r2SCAN on r2SCAN+rVV10 geometries predicts that an N atom (bonded to 2 C and Ta; N-C 1.43 to 1.45 Å, N-Ta 2.04 Å; one of 4 alike) of intact adsorbed Ta(NMe2)5 on bare C54-phase TiSi2(001) (surface concentration Γ = 0.64 nm⁻²) (remark: the thin slab distorts; the surface is metastable, as it has a lower form; at best metastable, as a reacted form is lower; the hole is probably overscreened in this small cell) has a Q_Bader of N (final state, incl. core-hole charge) of -1.20 e and a ΔN_Bader of the adsorbate (core-hole state minus ground state, overestimates charge transfer) of 0.43.
r²SCAN gives an In-on-Ga substitution neighboring a Zn-on-Ga substitution in gallium nitride GaN (charge state -1) a net Bader charge of one nitrogen atom located 1.3 Å from the centre of the defect of -1.59 e, a net Bader charge of one nitrogen atom located 2.3 Å from the centre of the defect of -1.60 e, a net Bader charge of one nitrogen atom located 2.5 Å from the centre of the defect of -1.61 e, a net Bader charge of one nitrogen atom located 2.6 Å from the centre of the defect of -1.60 e, a mean Bader charge per atom for 3 Ga atoms lying 2.8 Å from the defect center of 1.61 e and a mean Bader charge per atom for 2 N atoms lying 3.3 Å from the defect center of -1.61 e.
r2SCAN on r2SCAN+rVV10 geometries gives an N atom (in C4H12NSi; bonded to 2 C and Si) of the adsorbed product of the step O-H* + SiH2(NEt2)2 → O-SiH2(NEt2)* + HNEt2 on hydroxylated ZnO(10-10) surface of wurtzite with 3.0 terminal OH, 3.0 bridging OH and 3.0 H2O molecules per nm² (surface concentration Γ = 0.75 nm⁻²) (remark: the product may have lower forms) an initial-state Bader charge of N (no core hole) of -1.57 e, a Q_Bader of N (final state, incl. core-hole charge) of -1.34 e and a ΔN_Bader of the adsorbate (core-hole state minus ground state, overestimates charge transfer) of 0.12.
r²SCAN predicts that a Mg-on-Si substitution neighboring a Si antisite on the N site in beta-Si3N4 (charge state +1, at the N site with 3 Si neighbors at 1.73 Å) has a net Bader charge of one nitrogen atom located 1.8 Å from the centre of the defect of -2.33 e, a mean Bader charge per atom for 2 N atoms lying 1.9 Å from the defect center of -2.30 e, a net Bader charge of one silicon atom located 2.0 Å from the centre of the defect of 1.52 e, a net Bader charge of one silicon atom located 2.9 Å from the centre of the defect of 2.27 e, a net Bader charge of one nitrogen atom located 2.9 Å from the centre of the defect of -2.31 e and a net Bader charge of one silicon atom located 3.0 Å from the centre of the defect of 2.25 e.
r2SCAN on r2SCAN+rVV10 geometries predicts that an N atom (bonded to 2 C and Hf, and to Ni of the surface) of intact adsorbed Hf(NEtMe)4 on clean NiSi(010) surface (indexed in Pnma with b as the shortest axis) (surface concentration Γ = 0.44 nm⁻²) (remark: the thin slab distorts; the surface is metastable, as it has a lower form) has an initial-state Bader charge of N (no core hole) of -1.22 e, a Q_Bader of N (final state, incl. core-hole charge) of -1.18 e and a ΔN_Bader of the adsorbate (core-hole state minus ground state, overestimates charge transfer) of 0.60.
r2SCAN on r2SCAN+rVV10 geometries predicts that a surface N atom (bonded to 5 Ti, and to Si of the adsorbate; level with the adsorbate-free surface's top heavy atom) beside the adsorbed product of the step SiH3* → SiH2* + H* (earlier: SiH3(NiPr2) dissociates at its bond to NiPr2) on bare TiN(100) (coverage 0.86 per nm²) (remark: the product may have lower forms) has an initial-state Bader charge of N (no core hole) of -2.03 e and a Q_Bader of N (final state, incl. core-hole charge) of -1.65 e.
r2SCAN on r2SCAN+rVV10 geometries gives an N atom (in C4H12HfN2; bonded to 2 C and Hf; one of 2 alike) of the adsorbed product of the step O-H* + O-Hf(NMe2)3* → (O)2Hf(NMe2)2* + HNMe2 (earlier: Hf(NMe2)4 binds at O-H and loses NMe2 as HNMe2) on amorphous Ta2O5 with 4.7 OH per nm² (coverage 0.79 per nm²) (remark: one small patch, and a learned potential made the glass; the surface is metastable, as it has a lower form; the product may have lower forms) an initial-state Bader charge of N (no core hole) of -1.29 e, a Q_Bader of N (final state, incl. core-hole charge) of -1.19 e, a ΔN_Bader of the adsorbate (core-hole state minus ground state, overestimates charge transfer) of 0.17 and a peak-to-peak variation of the initial-state nitrogen 1s shift among like atoms of 0.13 eV.
r²SCAN gives N on Si's site at the intrinsic stacking fault on (111) in Si (Fd-3m) (charge 0, with its carrier, as in a heavily doped crystal) a nitrogen Bader net charge at the nearest site to the fault plane of -2.27 e, a dNN(N), site closest to fault plane of 1.842 angstrom, a Bader charge on N in the bulk-like region far from the fault of -2.26 e, a shortest interatomic distance to N at a site far from the fault of 1.845 angstrom and a relaxation volume Ω_rel in the bulk-like region distant from the fault of -18.6 Å³.
r2SCAN on r2SCAN+rVV10 geometries predicts that an N atom (in a molecule with no bond to the surface; bonded to 2 C and Si; one of 3 alike) of intact adsorbed SiH(NMe2)3 on α-cristobalite SiO2(101) slab terminated by 2.4 Me3SiO and 2.4 OH groups per nm² of surface (surface concentration Γ = 0.61 nm⁻²) (remark: one of several forms of this termination) has an initial-state Bader charge of N (no core hole) of -1.57 e, a Q_Bader of N (final state, incl. core-hole charge) of -1.34 e, a ΔN_Bader of the adsorbate (core-hole state minus ground state, overestimates charge transfer) of 0.08 and a peak-to-peak variation of the initial-state nitrogen 1s shift among like atoms of 0.29 eV.
r2SCAN on r2SCAN+rVV10 geometries gives an N atom (bonded to 2 C and Si, and to La of the surface; one of 2 alike) of intact adsorbed SiMe2(NMe2)2 on bare hexagonal La2O3(0001) (coverage 0.83 per nm²) (remark: a little less sure, as it converged slowly) a Q_Bader of N (final state, incl. core-hole charge) of -1.26 e and a ΔN_Bader of the adsorbate (core-hole state minus ground state, overestimates charge transfer) of 0.18.
r2SCAN on r2SCAN+rVV10 geometries predicts that an N atom (in a molecule with no bond to the surface; bonded to 2 N) of intact adsorbed benzotriazole on Ru(0001), with a full layer of H in fcc hollows (coverage 0.99 per nm²) (remark: a charge-transfer final state, so the main line may lie higher) has a Q_Bader of N (final state, incl. core-hole charge) of -0.39 e and a ΔN_Bader of the adsorbate (core-hole state minus ground state, overestimates charge transfer) of 0.69.
r²SCAN predicts that Bi on Ge's site next to N on Ge's site in diamond-cubic Ge (Fd-3m) (at the measured lattice, charge 0, atom: N with 3 Ge at 1.95 to 1.96 Å, part of the defect) has a ground-state partial charge on nitrogen from Bader analysis of -1.40 e.
r²SCAN gives N on O's site next to S on O's site in β-Ga2O3 (C2/m) (charge -1, on the O site with 4 Ga at 1.87 to 2.07 Å and the O site with 3 Ga at 1.84 to 1.94 Å, atom: N with 4 Ga at 1.85 to 1.99 Å, part of the defect) a ground-state partial charge on nitrogen from Bader analysis of -1.58 e.
r2SCAN on r2SCAN+rVV10 geometries predicts that an N atom (bonded to 2 C and Hf) of intact adsorbed HfCp(NMe2)3 on bare Ta(110) (coverage 0.81 per nm²) (remark: partly dissociated, with a bond stretched by over 18%) has an initial-state Bader charge of N (no core hole) of -1.27 e.
r2SCAN on r2SCAN+rVV10 geometries predicts that a surface N atom (bonded to 2 H, and to O of the adsorbate; donating an H bond to O; 0.7 Å above the adsorbate-free surface's top heavy atom) beside reacted O3 (split into O2 (on Si) and H2NO (with NH2 from the slab, with no bond to the surface)) on a-Si2N2O terminated by NH2 (1.7 nm⁻²), OH (3.4 nm⁻²) and NH (3.4 nm⁻²) (surface concentration Γ = 0.85 nm⁻²) (remark: one small patch, and a learned potential made the glass; the surface is metastable, as it has a lower form; other products may be lower) has an initial-state Bader charge of N (no core hole) of -0.33 e.
r2SCAN on r2SCAN+rVV10 geometries gives an N atom (bonded to 2 C and Zr) of intact adsorbed Zr(NEtMe)4 on bare Mo(110) slab (surface concentration Γ = 0.65 nm⁻²) an initial-state Bader charge of N (no core hole) of -1.29 e.